DFT results

According to GFN1-xTB (tight binding), Sn6GeSi9 (space group No. 160) has an elastic constant C44 of 15.28 GPa, a Poisson's ratio (Hill average) of 0.410, a Vickers hardness (empirical estimate) of 1.724 GPa, a longitudinal speed of sound in a polycrystal of 4.252 km/s, a transverse speed of sound in a polycrystal of 1.662 km/s and an elastic Debye temperature of 189.2 K.
At the r²SCAN level, vacancy-ordered double perovskite cesium palladium(IV) bromide (space group No. 225) shows a lowest optical phonon at the zone centre (negative if imaginary) of 44.03 cm⁻¹.
At the GFN1-xTB (tight binding) level, tungsten(VI) sulfide (space group No. 140) (at 3 GPa) shows a volume of 20.9 Å³ per atom.
According to r²SCAN, Zr3VO8 (space group No. 221) (at 2 GPa) has a density of states within about 0.4 eV of the Fermi level of 0.219 states/eV per atom, a spin polarisation near the Fermi level of 97.56 % and a largest spin moment on one atom of 0.983 μB.